Computed values

non-crystalline InGaZnO4 formed by cooling at 270 kelvin per picosecond, In atom (bonded to 6 O; 2.89 Å from the defect) at interstitial H (charge +1; as a hydroxyl; nearest metals Ga at 2.4 Å, Zn at 2.5 Å, Zn at 2.6 Å, In at 2.9 Å and Zn at 2.9 Å); r²SCAN (remark: such values missed their lab check, which had only other elements; a learned potential made the glass; includes a lasting rearrangement of the glass); ¹¹⁵In quadrupolar coupling constant C_Q 247 MHz; EFG asymmetry parameter η 0.05